DFT results

ωB97M-V/SMD//B3LYP-D4 run on aqueous oxidation of the Si-H bond of Si-H at a corner of a ten-atom cage cut from silicon and capped with H, as on a (111) face (a cluster model of silicon) by H2O2 with NH3, 3 extra waters included explicitly, relative to the preassociated etchant at 1 M, multistep oxidation path (remark: this method missed its lab check; probably too high, as this functional overestimates saddles with a long O-O bond) finished: ΔG‡ of TS2 for H transfer with O–H formation, Si–H cleavage and O–O cleavage at 25 °C, measured from the separated reactants = 117.9 kJ mol⁻¹
DFT-r2SCAN run on zinc-blende ZnSe, chlorine atom occupying a selenium lattice site next to an indium atom occupying a zinc lattice site, q = 0 (remark: such values missed their lab check, which had only other elements) finished: initial-state Se 3d BE shift vs. the perfect crystal (avg. of 2 atoms, 4.2 Å from defect center) = 0.00 eV, initial-state Se 3d BE shift vs. the perfect crystal (avg. of 2 atoms, 4.5 Å from defect center) = -0.01 eV, initial-state Zn 2p BE shift vs. the perfect crystal (avg. of 2 atoms, 4.6 Å from defect center) = 0.00 eV, initial-state Zn 2p BE shift vs. pristine bulk (one atom, 4.8 Å from defect center) = 0.04 eV, initial-state Zn 2p BE shift vs. pristine bulk (one atom, 5.1 Å from defect center) = 0.02 eV
ωB97X-D3(BJ) run on gas-phase oxidative addition Ir[MeNC(Me)NMe](CO)2 + CH3CH2I → Ir[MeNC(Me)NMe](C2H5)I(CO)2, Me-amd: N,N'-dimethylacetamidinate (remark: the path may end in a higher isomer of the product) finished: q_Hirshfeld(Ir) in the product = 0.24 e
DFT-PBEsol run on Mo in No. 229, Re on Mo's site at the 1/2⟨111⟩ 71° mixed dislocation, Burgers vector b = 1/2⟨111⟩, ξ = ⟨111⟩, glide on (110), linear defect density of 1 per 8.1 Å finished: shortest interatomic distance to Re in the bulk crystal = 2.70 Å, Löwdin charge of Re in the bulk = 0.18 e
DFT-HSE06 run on rutile GeO2 in No. 136, copper atom occupying a germanium lattice site, charge 0, spin 3/2, about Cs symmetry, nucleus: O with 2 Ge at 1.84 to 1.86 Å and 1 Cu at 1.93 Å, 1.93 Å from the atom with the most spin finished: ¹⁷O HFC principal value Aii (lowest in magnitude) = -13.3 MHz, ¹⁷O principal hyperfine coupling constant (middle by magnitude) = -13.3 MHz, largest-magnitude principal value of the ¹⁷O hyperfine tensor = -40.6 MHz, core contribution to the ¹⁷O Fermi contact term = 7.12 MHz
DFT-r2SCAN run on α-GaN, fluorine atom occupying a nitrogen lattice site next to a lithium atom occupying a gallium lattice site, charge 0, Cs symmetry, local vibrational mode: the 2nd highest of 6, mostly of atoms other than the defect's Li and F (remark: may lie within the host's longitudinal optical band) finished: harmonic frequency = 753 cm-1, ω_harm (72-site cell, 1 k-point) = 762 cm-1
r²SCAN on r²SCAN+rVV10 geometries run on bare Ge(100), with buckled dimers (p(2×2)), O atom (in OH; bonded to H, and to Ge of the surface) of the adsorbed product of the step H2O → OH* + H* (H2O dissociates at a bond to H), coverage 0.78 per nm² (remark: the product may have lower forms) finished: Bader atomic charge q(O) in the electronic ground state = -1.22 e, QTAIM charge of O in the presence of the core hole, including the hole's charge = -0.78 e, Bader electrons gained by the adsorbate upon core-hole creation (overestimates the charge transfer) = 0.34
DFT-r2SCAN run on Hf1 O2, recoiling Hf atom, baddeleyite-type P2_1/c (a < b < c, β = 99°), 7-fold coordinated by O, 192 atoms, T = 0 K, PKA direction [0.39 -0.19 -1], 57° from the direction toward a bonded neighbour, passing 1.2 Å from the O atom 3.5 Å ahead, one run at E_PKA = 42.8 eV (remark: not checked against measurements) finished: total formation energy of the relaxed residual defects = 2.84 eV
rev-vdW-DF2 run on (0001) face of bare cobalt, ordered monolayer of the phosphonic acid C12H24F3O3P (R-PO(OH)2 → RPO3H* + ½ H2, R = 12,12,12-trifluorododecyl), 3.81 × 10¹⁴ molecules/cm², 1 per cell (remark: this kind of calculation missed its lab check; such tilts were far too large) finished: tilt angle of the tails relative to the surface normal = 51 °
LAK on r²SCAN geometries run on amorphous In-Ga oxide (In:Ga = 1:5), Ga atom (bonded to 4 O; 3.98 Å from the defect) at an O vacancy (charge +2; the missing O was bonded to 3 Ga; nearest metals Ga at 2.2 Å, Ga at 2.6 Å, Ga at 2.9 Å, Ga at 3.1 Å and Ga at 3.1 Å) (remark: such values missed their lab check; a learned potential made the glass) finished: ⁷¹Ga quadrupolar coupling constant C_Q = -17.3 MHz
r²SCAN+rVV10 run on non-crystalline WO3, reaction W-O + HBr → W-Br + H-O of one molecule with one W-O bond, at one 1.7 Å bond picked for a low transition state, with the attacked W bonded to 4 O, and the leaving O to 1 W, before the molecule comes (remark: a learned potential made the glass; its cells are open ones, with large voids) finished: Bader charge on W at the site of attack = 2.91 e, net atomic charge of the leaving O from Bader analysis = -0.82 e
r²SCAN+rVV10 on rev-vdW-DF2 geometries run on (110) face of bare tantalum, ordered monolayer of the carboxylic acid C19H38O2 (R-COOH → RCOO* + ½ H2, R = octadecyl) (remark: not checked against measurements; a small difference, which magnifies errors; at one density or more, a carboxylate has bent over, and binds through its carbon too) finished: grafting energy per additional molecule between grafting densities of 3.72 and 4.35 nm⁻² (negative = favourable) = -3.4 eV, grafting energy per additional molecule between grafting densities of 4.35 and 5.21 nm⁻² (negative = favourable) = -4.3 eV